Calculated properties

- TiDyGe (P4/nmm): r2SCAN meta-GGA electronic DOS at the Fermi energy 0.37 per eV per atom
- MnV$_8$ (I4/mmm): r2SCAN meta-GGA (remark: metallic, and in good metals electrons carry most of the heat) bulk-to-shear modulus ratio 5.04, longitudinal sound velocity v$_L$ 5.22 km s⁻¹, S-wave velocity V$_S$ 2.07 km s⁻¹, mean sound velocity v$_m$ 2.35 km s⁻¹, θ$_D$ 298 K, minimum phonon thermal conductivity 0.95 W/m-K
- CoZnF$_4$ (C2/c): r²SCAN+U stiffness coefficient c$_{46}$ 4.2 GPa
- Na3Tl(NO3)4 (R32): r2SCAN meta-GGA Tl 6s orbital occupancy per atom 1.9, Tl 6s-band center vs. VBM (occupied states) -2.33 eV, Tl 6p orbital occupancy per atom 0.5, Tl 6p-band center vs. VBM (occupied states) -4.85 eV, N 2p orbital occupancy per atom 1.8, N 2p-band center vs. VBM (occupied states) -7.95 eV